[r2SCAN meta-GGA] SrAg2As2 (I4/mmm) (remark: metallic, and in good metals electrons carry most of the heat): B/G ratio = 4.28, longitudinal sound velocity = 3.59 km s⁻¹, shear sound velocity = 1.52 km s⁻¹, average sound velocity = 1.71 km s⁻¹, θD = 181 K, minimum lattice thermal conductivity = 0.47 W m-1 K-1
[r²SCAN+U] Ba2LaFeO5 (P2_1/c): B/G ratio = 2.14, longitudinal sound velocity = 4.47 km s⁻¹, shear sound velocity = 2.40 km s⁻¹, average sound velocity = 2.68 km s⁻¹, θD = 307 K, minimum lattice thermal conductivity = 0.76 W m-1 K-1
[r2SCAN meta-GGA] TaMoB3 (Cmcm) (remark: metallic, and in good metals electrons carry most of the heat): B/G ratio = 1.45, longitudinal sound velocity = 7.55 km s⁻¹, shear sound velocity = 4.52 km s⁻¹, average sound velocity = 5.00 km s⁻¹, θD = 701 K, minimum lattice thermal conductivity = 2.0 W m-1 K-1
[r2SCAN meta-GGA] LaMoBO6 (P2_1): B/G ratio = 2.70, longitudinal sound velocity = 5.54 km s⁻¹, shear sound velocity = 2.76 km s⁻¹, average sound velocity = 3.09 km s⁻¹, θD = 393 K, minimum lattice thermal conductivity = 1.1 W m-1 K-1
[r²SCAN+rVV10] C10H11NO2 (P-1): B/G ratio = 2.02, longitudinal sound velocity = 4.21 km s⁻¹, shear sound velocity = 2.30 km s⁻¹, average sound velocity = 2.57 km s⁻¹, θD = 374 K, minimum lattice thermal conductivity = 1.2 W m-1 K-1
[r2SCAN meta-GGA] Ca3Al11 (Immm) (remark: metallic, and in good metals electrons carry most of the heat): B/G ratio = 1.85, longitudinal sound velocity = 6.61 km s⁻¹, shear sound velocity = 3.71 km s⁻¹, average sound velocity = 4.13 km s⁻¹, θD = 451 K, minimum lattice thermal conductivity = 1.1 W m-1 K-1
[r2SCAN meta-GGA] Ag4Zn4Ga (I4/mmm) (remark: metallic, and in good metals electrons carry most of the heat): B/G ratio = 4.10, longitudinal sound velocity = 3.78 km s⁻¹, shear sound velocity = 1.62 km s⁻¹, average sound velocity = 1.83 km s⁻¹, θD = 218 K, minimum lattice thermal conductivity = 0.62 W m-1 K-1
[r2SCAN meta-GGA] Ta10Ge6B (P-31m) (remark: metallic, and in good metals electrons carry most of the heat): B/G ratio = 1.82, longitudinal sound velocity = 5.19 km s⁻¹, shear sound velocity = 2.92 km s⁻¹, average sound velocity = 3.25 km s⁻¹, θD = 386 K, minimum lattice thermal conductivity = 0.98 W m-1 K-1
[r²SCAN+U] Fe2Al9Si4O24 (C2/m): B/G ratio = 1.69, longitudinal sound velocity = 9.56 km s⁻¹, shear sound velocity = 5.50 km s⁻¹, average sound velocity = 6.11 km s⁻¹, θD = 863 K, minimum lattice thermal conductivity = 2.6 W m-1 K-1
[r2SCAN meta-GGA] ScTiAl2 (P4/mmm) (remark: metallic, and in good metals electrons carry most of the heat): B/G ratio = 1.63, longitudinal sound velocity = 6.93 km s⁻¹, shear sound velocity = 4.03 km s⁻¹, average sound velocity = 4.47 km s⁻¹, θD = 511 K, minimum lattice thermal conductivity = 1.2 W m-1 K-1
[r2SCAN meta-GGA] Zn7Al2 (P-31m) (remark: metallic, and in good metals electrons carry most of the heat): B/G ratio = 3.21, longitudinal sound velocity = 4.43 km s⁻¹, shear sound velocity = 2.08 km s⁻¹, average sound velocity = 2.34 km s⁻¹, θD = 284 K, minimum lattice thermal conductivity = 0.79 W m-1 K-1
[r2SCAN meta-GGA] YCoP (I4_1md) (remark: metallic, and in good metals electrons carry most of the heat): B/G ratio = 2.05, longitudinal sound velocity = 5.95 km s⁻¹, shear sound velocity = 3.23 km s⁻¹, average sound velocity = 3.61 km s⁻¹, θD = 420 K, minimum lattice thermal conductivity = 1.1 W m-1 K-1
[r2SCAN meta-GGA] Lu4Ru7Ge6 (Im-3m) (remark: metallic, and in good metals electrons carry most of the heat): B/G ratio = 1.91, longitudinal sound velocity = 5.06 km s⁻¹, shear sound velocity = 2.81 km s⁻¹, average sound velocity = 3.13 km s⁻¹, θD = 366 K, minimum lattice thermal conductivity = 0.92 W m-1 K-1
[r2SCAN meta-GGA] Sr3In4Sn2 (C2/m) (remark: metallic, and in good metals electrons carry most of the heat): B/G ratio = 1.65, longitudinal sound velocity = 3.37 km s⁻¹, shear sound velocity = 1.95 km s⁻¹, average sound velocity = 2.17 km s⁻¹, θD = 205 K, minimum lattice thermal conductivity = 0.41 W m-1 K-1
[r²SCAN+U] SrV3O7 (Pmmn): B/G ratio = 2.31, longitudinal sound velocity = 4.62 km s⁻¹, shear sound velocity = 2.42 km s⁻¹, average sound velocity = 2.71 km s⁻¹, θD = 338 K, minimum lattice thermal conductivity = 0.92 W m-1 K-1
[r²SCAN+rVV10] BiHfSe (P3m1) (remark: metallic, and in good metals electrons carry most of the heat): B/G ratio = 1.65, longitudinal sound velocity = 2.51 km s⁻¹, shear sound velocity = 1.45 km s⁻¹, average sound velocity = 1.61 km s⁻¹, θD = 160 K, minimum lattice thermal conductivity = 0.34 W m-1 K-1
[r²SCAN+rVV10] BaHfSe2S (P4/mmm): B/G ratio = 1.78, longitudinal sound velocity = 4.56 km s⁻¹, shear sound velocity = 2.58 km s⁻¹, average sound velocity = 2.87 km s⁻¹, θD = 285 K, minimum lattice thermal conductivity = 0.60 W m-1 K-1
[r2SCAN meta-GGA] CaMg2In4 (I4/mmm) (remark: metallic, and in good metals electrons carry most of the heat): B/G ratio = 5.43, longitudinal sound velocity = 3.24 km s⁻¹, shear sound velocity = 1.24 km s⁻¹, average sound velocity = 1.41 km s⁻¹, θD = 144 K, minimum lattice thermal conductivity = 0.37 W m-1 K-1
[r2SCAN meta-GGA] BaSr3O4 (Pm-3m): B/G ratio = 1.70, longitudinal sound velocity = 5.45 km s⁻¹, shear sound velocity = 3.13 km s⁻¹, average sound velocity = 3.48 km s⁻¹, θD = 393 K, minimum lattice thermal conductivity = 0.94 W m-1 K-1
[r2SCAN meta-GGA] Mn9Au31 (P4/m) (remark: metallic, and in good metals electrons carry most of the heat): B/G ratio = 4.12, longitudinal sound velocity = 3.41 km s⁻¹, shear sound velocity = 1.46 km s⁻¹, average sound velocity = 1.65 km s⁻¹, θD = 191 K, minimum lattice thermal conductivity = 0.53 W m-1 K-1
[r2SCAN meta-GGA] V2FeRuSb2 (Pm) (remark: metallic, and in good metals electrons carry most of the heat): B/G ratio = 2.25, longitudinal sound velocity = 4.81 km s⁻¹, shear sound velocity = 2.54 km s⁻¹, average sound velocity = 2.84 km s⁻¹, θD = 327 K, minimum lattice thermal conductivity = 0.82 W m-1 K-1
[r2SCAN meta-GGA] La2Co3CuGe4 (P-4m2) (remark: metallic, and in good metals electrons carry most of the heat): B/G ratio = 1.60, longitudinal sound velocity = 5.01 km s⁻¹, shear sound velocity = 2.92 km s⁻¹, average sound velocity = 3.24 km s⁻¹, θD = 371 K, minimum lattice thermal conductivity = 0.89 W m-1 K-1
[r2SCAN meta-GGA] CsCu3O2 (P-3m1): B/G ratio = 2.12, longitudinal sound velocity = 2.71 km s⁻¹, shear sound velocity = 1.46 km s⁻¹, average sound velocity = 1.63 km s⁻¹, θD = 176 K, minimum lattice thermal conductivity = 0.41 W m-1 K-1
[r2SCAN meta-GGA] V4W3Ru2 (P-3m1) (remark: metallic, and in good metals electrons carry most of the heat): B/G ratio = 2.13, longitudinal sound velocity = 5.94 km s⁻¹, shear sound velocity = 3.19 km s⁻¹, average sound velocity = 3.57 km s⁻¹, θD = 439 K, minimum lattice thermal conductivity = 1.2 W m-1 K-1
[r2SCAN meta-GGA] Ta5Ni (C2/m) (remark: metallic, and in good metals electrons carry most of the heat): B/G ratio = 3.20, longitudinal sound velocity = 4.30 km s⁻¹, shear sound velocity = 2.02 km s⁻¹, average sound velocity = 2.28 km s⁻¹, θD = 264 K, minimum lattice thermal conductivity = 0.71 W m-1 K-1
[r²SCAN+U] NiIrSbO6 (P42nm): B/G ratio = 2.08, longitudinal sound velocity = 6.66 km s⁻¹, shear sound velocity = 3.60 km s⁻¹, average sound velocity = 4.02 km s⁻¹, θD = 541 K, minimum lattice thermal conductivity = 1.6 W m-1 K-1
[r2SCAN meta-GGA] Tm3Ni6Al2 (Im-3m) (remark: metallic, and in good metals electrons carry most of the heat): B/G ratio = 1.86, longitudinal sound velocity = 4.71 km s⁻¹, shear sound velocity = 2.64 km s⁻¹, average sound velocity = 2.94 km s⁻¹, θD = 352 K, minimum lattice thermal conductivity = 0.90 W m-1 K-1
[r2SCAN meta-GGA] Y2IrSi2 (C2/m) (remark: metallic, and in good metals electrons carry most of the heat): B/G ratio = 1.49, longitudinal sound velocity = 5.51 km s⁻¹, shear sound velocity = 3.28 km s⁻¹, average sound velocity = 3.63 km s⁻¹, θD = 401 K, minimum lattice thermal conductivity = 0.92 W m-1 K-1
[r²SCAN+rVV10] TeS (P2_12_12_1): B/G ratio = 1.93, longitudinal sound velocity = 2.01 km s⁻¹, shear sound velocity = 1.11 km s⁻¹, average sound velocity = 1.24 km s⁻¹, θD = 116 K, minimum lattice thermal conductivity = 0.23 W m-1 K-1
[r2SCAN meta-GGA] Pd6Si5 (P21/m) (remark: metallic, and in good metals electrons carry most of the heat): B/G ratio = 2.78, longitudinal sound velocity = 5.48 km s⁻¹, shear sound velocity = 2.70 km s⁻¹, average sound velocity = 3.03 km s⁻¹, θD = 366 K, minimum lattice thermal conductivity = 1.0 W m-1 K-1
[r²SCAN+rVV10] niobium oxide trifluoride (Aem2): B/G ratio = 1.28, longitudinal sound velocity = 5.06 km s⁻¹, shear sound velocity = 3.13 km s⁻¹, average sound velocity = 3.45 km s⁻¹, θD = 440 K, minimum lattice thermal conductivity = 1.2 W m-1 K-1
[r²SCAN+rVV10] Cu2BeSnTe4 (I-4): B/G ratio = 2.06, longitudinal sound velocity = 3.96 km s⁻¹, shear sound velocity = 2.15 km s⁻¹, average sound velocity = 2.40 km s⁻¹, θD = 239 K, minimum lattice thermal conductivity = 0.51 W m-1 K-1